Computed values

Calculations on the (331) surface plane of cubic Ir (iridium) (No. 225) (vicinal to (111), no surface reconstruction) with LDA on rescaled PBEsol geometries (remark: not checked against measurements) yield a surface energy of 3.31 J/m2.
Calculations on a free-standing (001) film of 4 cation layers cut from polar orthorhombic (Pca21) HfO2 (polar axis c, with 2 H2O taken up on each face and 1 × (H⁺ taken off on the positive face and H⁺ added on the negative face) per 26 Å² cell) with r²SCAN on r²SCAN+rVV10 geometries (remark: not checked against measurements) yield a surface energy (mean of both faces, relative to the crystal and free H2O at 0 K) of -0.23 J/m2, an energy relative to the bulk monoclinic (P21/c) phase and free H2O at 0 K of -30.7 meV per cation and an energy of the crystal that it was cut from relative to the bulk monoclinic (P21/c) phase of 61.7 meV per cation.
Calculations on the (7 -1 1)-oriented surface of cubic TiN (titanium nitride) (No. 225) (vicinal of (100), no reconstruction, lowest-energy step termination at mid-range μ in PBEsol, lowest CN = 3 (N), N step excess of +0.5 atoms per period over bulk and terrace contributions) with RPBE on rescaled PBEsol geometries (remark: not checked against measurements) yield a surface energy (chemical potentials midway between the pure elements' limits) of 1.44 J/m2.
Calculations on a substrate-free Hf0.5Zr0.5O2 film with a thickness of 6 cation layers, cut parallel to the (010) plane of the polar Pca21 crystal (polar c axis, layer-by-layer Hf/Zr ordering, 2 adsorbed HCl per face per 27 Å² surface unit cell) with one-shot HSE06 on r²SCAN+rVV10 orbitals and geometries (remark: not checked against measurements) yield a surface energy (mean of both faces, relative to the crystal and free HCl at 0 K) of -0.16 J/m2, an energy relative to the bulk monoclinic (P21/c) phase and free HCl at 0 K of 21.0 meV per cation, an energy of the crystal that it was cut from relative to the bulk monoclinic (P21/c) phase of 66.1 meV per cation and an energy change from the bare film (per HCl taken up, negative if favorable) of -1.655 eV.
With rev-vdW-DF2, we obtain for the (102) surface plane of orthorhombic IrSi (iridium monosilicide) (No. 62) (outer planes as cut: Si/Ir/Si/Ir at depths of 0.0/0.1/0.4/1.0 Å, axes: 5.6 × 3.3 × 6.3 Å) (remark: not checked against measurements) a surface energy of 2.89 J/m2.
With LDA on rescaled PBEsol geometries, we obtain for the (111) surface plane of cubic Rh (rhodium) (No. 225) (without surface reconstruction) (remark: not checked against measurements) a surface energy of 2.62 J/m2.
Calculations on a free-standing (110) slab of monoclinic (P21/c) ZrO2 with 8 cation layers (O → 2 F substitution, 2 per 39 Å² on each side) with PBEsol on r²SCAN+rVV10 geometries (remark: not checked against measurements) yield a surface energy (mean of both faces, relative to the crystal and free HF and H2O at 0 K) of -0.34 J/m2, an energy relative to the bulk monoclinic (P21/c) phase and free HF and H2O at 0 K of -103.5 meV per cation, an energy change from the bare film (per O replaced by 2 F, taking up HF and giving off H2O, negative if favorable) of -2.065 eV and a magnitude of the difference between its faces' vacuum levels of 0.00 eV.
With optB88-vdW//rev-vdW-DF2, we obtain for the (310) surface plane of monoclinic CuAl (No. 12) (outer planes as cut: Cu/Al/Cu/Al at depths of 0.0/0.2/0.6/0.9 Å, axes: 12.1 × 4.1 × 6.9 Å) (remark: not checked against measurements) a surface energy (at mid-range chemical potentials) of 1.58 J/m2.
Calculations on a substrate-free (-201) film of beta-Ga2O3 (C2/m) made up of 6 cationic layers (indexing cell 12.2 × 3.0 × 5.8 Å, surface cell 2×1, HF coverage per face: 2 per 45 Å²) with LDA on r²SCAN+rVV10 geometries (remark: not checked against measurements) yield a surface energy (mean of both faces, relative to the crystal and free HF at 0 K) of -0.19 J/m2, an energy relative to the bulk β (C2/m) phase and free HF at 0 K of -44.8 meV per cation and an energy change from the bare film (per HF taken up, negative if favorable) of -1.773 eV.
With r²SCAN+rVV10, we obtain for a freestanding (100)-oriented film of θ-phase Al2O3 (C2/m, 6 cation layers thick) (indexing cell 11.8 × 2.9 × 5.6 Å, surface cell 2×1, H2O coverage per face: 1 per 33 Å²) (remark: this method missed its lab check) a surface energy (mean of both faces, relative to the crystal and free H2O at 0 K) of 0.60 J/m2 and an energy change from the bare film (per H2O taken up, negative if favorable) of -0.804 eV.
With LDA on rescaled PBEsol geometries, we obtain for the (3 -1 1)-oriented surface of cubic NiAl (nickel monoaluminide) (No. 221) (unreconstructed, vicinal to Al-ended (100), third lowest-energy edge termination in PBEsol at midway chemical potentials, whose least coordinated atom is Al with 4 neighbours, with 1 more Al atom per period than the crystal and its terraces would have) (remark: not checked against measurements) a surface energy (chemical potentials midway between the pure elements' limits) of 2.81 J/m2.
With optB88-vdW//rev-vdW-DF2, we obtain for the (100) surface plane of orthorhombic Rh2Si (No. 62) (outer planes as cut: Rh/Rh/Rh/Rh at depths of 0.0/0.7/1.0/1.7 Å, axes: 5.5 × 3.9 × 7.4 Å) (remark: not checked against measurements) a surface energy (at mid-range chemical potentials) of 2.85 J/m2.
Calculations on a freestanding anatase-phase (I41/amd) TiO2 nanosheet with (101) faces and 4 cation layers (cell: 2×1, cell area: 39 Å², H2O uptake: 2 per face per cell) with r²SCAN+rVV10 (remark: this method missed its lab check) yield a surface energy (mean of both faces, relative to the crystal and free H2O at 0 K) of 0.01 J/m2 and an energy change from the bare film (per H2O taken up, negative if favorable) of -1.001 eV.
With r²SCAN+rVV10//rev-vdW-DF2, we obtain for the (110) surface of CoSi (P213) (outer planes as cut: Co/Co/CoSi/Si at depths of 0.0/0.2/0.9/1.5 Å) (remark: not checked against measurements) a surface energy (at mid-range chemical potentials) of 3.28 J/m2.
With one-shot HSE06 on r²SCAN+rVV10 orbitals and geometries, we obtain for the 7-cation-layer free-standing (11-20) slab of hexagonal wurtzite AlN (P63mc) (adsorbate-free) (remark: not checked against measurements) a surface energy (mean of both faces) of 2.45 J/m2 and an energy relative to the bulk wurtzite (P63mc) phase of 584.1 meV per cation.
With PBEsol on r²SCAN+rVV10 geometries, we obtain for a free-standing (101) film of 6 cation layers cut from rutile (P42/mnm) SnO2 (with 1 NH3 taken up on each face per 27 Å² cell) (remark: not checked against measurements) a surface energy (mean of both faces, relative to the crystal and free NH3 at 0 K) of 0.55 J/m2, an energy relative to the bulk rutile (P42/mnm) phase and free NH3 at 0 K of 155.2 meV per cation and an energy change from the bare film (per NH3 taken up, negative if favorable) of -1.710 eV.